Computed values

[AM05] Ca2SnO4 [Pbam], P substituting for O (4-fold site), 1 in 16 (remark: doubtful: it includes the strain energy of another functional's geometry): substitutional energy = 6.22 eV
[vdW-DF-C09] GeTe [P3m1], sheet, 3 layers: D(E) averaged from about 0.2 eV below to about 0.2 eV above EF = 0.140 states/eV per atom
[DFT-HSE06] NiAs-type AlAs [P63/mmc], Bi substituting for Al, 6.25% Bi: D(E) averaged from about 0.4 eV below to about 0.4 eV above EF = 0.165 states/eV per atom
[DFT-PBEsol] WMo2Ru3 [P-6m2, hexagonal], (11-20)-oriented surface, slab thickness = 6.9 Å: E_surf = 3.10 J/m²
[r2SCAN+D3(BJ)-ATM] LaPd6In [P4/mmm, tetragonal], In-site Hg (HgIn), on 1 of 4 sublattice sites: substitutional energy = 1.40 eV
[r2SCAN+SOC] La5Pd2Ga [Fmmm, orthorhombic]: D(E) averaged from about 0.4 eV below to about 0.4 eV above EF = 1.033 states/eV per atom
[PET-MAD-S 1.6 (machine-learned potential)] Pt7Ge [Fm-3m, cubic], neutral Ge-on-Pt antisite (GePt) (next to 12 Pt), Pt-rich limit, 32-atom supercell: formation enthalpy = 0.20 eV
[r2SCAN+rVV10] FeNi14Si [P4/mmm, tetragonal], neutral H interstitial (H_{i}), 32-atom supercell: D(E) averaged from about 0.4 eV below to about 0.4 eV above EF = 0.945 states/eV per atom, spin polarisation of the electronic states near the Fermi level = -62.94 %, net spin magnetisation per cell = 22.43 μ_B, highest spin magnetic moment among all atomic sites = 3.139 μ_B